Formula, Space group, Theory, Calculated smallest valence-to-conduction band separation at the same k-point [eV]
Fe₃Ga₅O₁₂, R3, HSE06, 3.65
BiVO₄, Cmc2₁, r2SCAN, 2.33
BaAg2O2, I41/amd, HSE06, 3.06
MgTi₃O₄, Fm3̄m, r2SCAN+U, 0.10